DFT results

crystal; space group; system; functional; result
GaN; -; Co_Ga; the study of a defect (r2SCAN, against HSE06's band edges); energy of formation of the defect with the Fermi energy at the gap centre, in the growth limit that favours it 2.45 eV
AlN; -; Mn_Al; the study of a defect (r2SCAN, against HSE06's band edges); "energy of formation of the defect with the Fermi energy at the gap centre, in the growth limit that favours it 1.30 eV; defect PL peak position 2.11 eV; classical energy barrier to non-radiative capture at the defect 1.43 eV"
beta-Ga2O3; C2/m; Va_Ga; the study of a defect (r2SCAN, against HSE06's band edges); energy of formation of the defect with the Fermi energy at the gap centre, in the growth limit that favours it 5.12 eV
monoclinic Zr2ON2; C2/m; Ti_Zr; the study of a defect (r2SCAN, against HSE06's band edges); energy of formation of the defect with the Fermi energy at the gap centre, in the growth limit that favours it 0.45 eV
beta-V2O5; P21/m; interstitial Ar; the study of a defect (r2SCAN+rVV10, against HSE06's band edges); energy of formation of the defect with the Fermi energy at the gap centre, in the growth limit that favours it 3.86 eV